Computed values

Calculations on AlGa3GeO8 in Cm with DFT-r2SCAN yield a static k value of 9.5.
With DFT-r2SCAN, we obtain for CsZnAlF6 in P312 a static k value of 5.2.
Calculations on rubidium lanthanum yttrium telluride (Rb2LaYTe4) in P2/m, monoclinic with DFT-PBEsol yield a static k value of 13.0.
Calculations on In3AlP3As in Amm2 with DFT-r2SCAN yield a static k value of 12.1.
With DFT-PBEsol, we obtain for In2SnS5 in P1 a static k value of 10.4.
With DFT-PBEsol, we obtain for Mg5STe4 in I-4m2 a static k value of 8.0.
Calculations on ZnScAlSSe3 in P1, triclinic with DFT-r2SCAN yield a static k value of 8.7.
With DFT-r2SCAN, we obtain for rhombohedral double perovskite Ba2BiSbO6 (+2% isotropic strain within the (0001) plane) a static k value of 35.1.
Calculations on powellite (CaMoO4) (-1% isotropic strain within the (001) plane) with DFT-r2SCAN yield a static k value of 10.7. In experiments on unstrained CaMoO4 (scheelite, I41/a), the static permittivity is 9.5 (ceramic, microwave, 2% Mo excess, sintered at 1000 C).
With DFT-r2SCAN, we obtain for potassium thallium niobium selenide (KTl2NbSe4) in I-42m, tetragonal a static k value of 16.1.
Calculations on SrSnNb2O8 in C2/m with DFT-PBEsol yield a static k value of 8.5.
With DFT-r2SCAN, we obtain for Cs2KLa3TeSe5 in Cm, monoclinic a static k value of 12.7.
With DFT-r2SCAN, we obtain for Cs3TeO4F in P-43m (+3% biaxial strain in the (111) plane) a static k value of 8.0.
Calculations on CaMgAsN3 in P2_1, monoclinic with DFT-r2SCAN yield a static k value of 10.0.
Calculations on strontium aluminum oxide (Sr2Al2O5) in C2/m, monoclinic with DFT-PBEsol yield a static k value of 13.2.
Calculations on NaLiCdO2 in P3m1 (-1.5% biaxial strain in the (11-20) plane) with DFT-PBEsol (remark: doubtful) yield a static k value of 10.7.
With DFT-PBEsol, we obtain for Al5P2As3 in I-4m2, tetragonal a static k value of 11.2.
Calculations on PdPbF6 in R-3 with DFT-r2SCAN yield a static k value of 10.2.
Calculations on GaSbO4 in P2_1/c, monoclinic with DFT-PBEsol (remark: doubtful) yield a static k value of 13.9.
Calculations on SrCu2SiS4 in I-42m, tetragonal (+2.4% isotropic strain within the (001) plane) with DFT-r2SCAN yield a static k value of 10.7.
Calculations on Ba2Ga2TaNbO10 in P-1, triclinic (-1.2% isotropic strain within the (001) plane) with DFT-r2SCAN yield a static k value of 34.4.
Calculations on TeO2 in Fdd2, orthorhombic (+3% isotropic strain within the (001) plane) with DFT-PBEsol yield a static k value of 22.9. In experiments on unstrained TeO2 (P41212), the static permittivity is 23.44 (single crystal).
Calculations on magnesium tin fluoride (MgSnF6) in Fm-3m, cubic (under 16 GPa) with DFT-r2SCAN yield a static k value of 5.0.
Calculations on zinc aluminum bismuth oxide (Zn2AlBiO6) in R3, rhombohedral (-2% isotropic strain within the (11-20) plane) with DFT-PBEsol (remark: doubtful) yield a static k value of 15.9.
Calculations on sodium copper selenide (NaCuSe) in Cmcm, orthorhombic (under 2 GPa) with DFT-r2SCAN yield a static k value of 9.7.
With DFT-r2SCAN, we obtain for BaBiO2I in I4mm, tetragonal (strained +6.75% in shear between [100] and [001]) a static k value of 24.6.
Calculations on Li2H4O2BrI in Pmm2, orthorhombic (under uniaxial strain of +0.5% in the [001] direction) with DFT (LDA) yield a static k value of 11.3.
Calculations on zincblende MgS with r2SCAN+D4 yield a static k value of 6.2. In the lab, MgS (rock salt, Fm-3m) shows a static permittivity of 11.
Calculations on magnesium indium zinc fluoride (MgIn2ZnF6) in Fm-3m, cubic with GAM yield a static k value of 51.1.
Calculations on MgCdZnSe2S in C2, monoclinic with DFT-r2SCAN yield a static k value of 8.5.
Calculations on zinc-blende MgSe in F-43m, cubic (+3% isotropic strain within the (001) plane) with DFT-r2SCAN yield a static k value of 6.9.
With r2SCAN+D4, we obtain for Ga2Al2PAs3 in Fmm2 (+1.5% biaxial strain in the (001) plane, other dimensions held) a static k value of 11.7.